Formula; Symmetry; Case; Theory; Theoretical smallest direct gap [eV]
AlGa2P3; P3m1; uniaxial [0001] strain of -2%; PBE0@PBE; 3.205
Ga2Al2P3As; Amm2; +5.4% shear strain between [001] and [010]; revPBE; 1.250